S substituting for Si at the (111) twin boundary in MnP-type NiSi, substituting on the most open Si site, one solute atom per 1.14 nm² | r2SCAN (remark: not checked against measurements) | segregation energy from a substitutional site in bulk NiSi (negative if bound) -0.31 eV